Computed values

| Formula | Space group | System | Theory | Remark | Result |
|---|---|---|---|---|---|
| CuAu<sub>2</sub>Si | P4/mmm, No. 123 | - | rev-vdW-DF2 | - | D(E) averaged from about 0.2 eV below to about 0.2 eV above E<sub>F</sub> 0.295 states/eV per atom; mean carrier speed at the Fermi energy 9.235 10⁵ m/s |
| HgNa<sub>3</sub>F<sub>6</sub> | R3, No. 146 | at 12 gigapascals | optPBE-vdW | doubtful: the average over energy may be far from the value at the Fermi level itself, and can even change the other way | D(E) averaged from about 0.2 eV below to about 0.2 eV above E<sub>F</sub> 0.952 states/eV per atom |
| AuSn2In | I4/mmm | on the lattice of AuAg2In | HSE06 | - | D(E) averaged from about 0.2 eV below to about 0.2 eV above E<sub>F</sub> 0.324 states/eV per atom |
| BaMn2Sn2 | I4/mmm | - | PBEsol+SOC | - | D(E) averaged from about 0.2 eV below to about 0.2 eV above E<sub>F</sub> 0.394 states/eV per atom; largest local spin magnetic moment μ<sub>spin</sub> 3.734 μB; magnitude of the largest atomic orbital magnetic moment 0.017 μB |
| LaCo2B2 | I4/mmm | -1% biaxial strain in the (001) plane | HSE06 | - | D(E) averaged from about 0.2 eV below to about 0.2 eV above E<sub>F</sub> 0.310 states/eV per atom; strain energy E<sub>s</sub> 2.952 meV atom⁻¹; ⟨σ<sub>∥</sub>⟩ (tension positive) -3.709 GPa |
| AuScGe | P6<sub>3</sub>mc, No. 186 | ε_[11-20] = +1%, uniaxial | MS-PBEl | - | D(E) averaged from about 0.2 eV below to about 0.2 eV above E<sub>F</sub> 0.290 states/eV per atom |
| CaLa2Ru | R-3m | - | r²SCAN | - | D(E) averaged from about 0.2 eV below to about 0.2 eV above E<sub>F</sub> 0.738 states/eV per atom; mean carrier speed at the Fermi energy 3.154 10⁵ m/s |
| Hf4Al2CF | P-3m1 | on the lattice of Hf4Al2CN | HISS+SOC | - | D(E) averaged from about 0.2 eV below to about 0.2 eV above E<sub>F</sub> 0.239 states/eV per atom |
| Al<sub>7</sub>Ba<sub>2</sub>Ge | P-4m2, No. 115 | - | r2SCAN+SOC | - | D(E) averaged from about 0.2 eV below to about 0.2 eV above E<sub>F</sub> 0.203 states/eV per atom |
| Nb<sub>3</sub>C | Cmcm, No. 63 | at the lattice parameters of V<sub>3</sub>C | GGA-PBEsol | - | D(E) averaged from about 0.2 eV below to about 0.2 eV above E<sub>F</sub> 0.459 states/eV per atom |
| Nb<sub>2</sub>V<sub>2</sub>CN | P3m1, No. 156 | - | r²SCAN | - | D(E) averaged from about 0.2 eV below to about 0.2 eV above E<sub>F</sub> 0.463 states/eV per atom |
| NiAs-type TiS | - | - | LDA | doubtful: the average over energy may be far from the value at the Fermi level itself, and can even change the other way | D(E) averaged from about 0.2 eV below to about 0.2 eV above E<sub>F</sub> 0.557 states/eV per atom |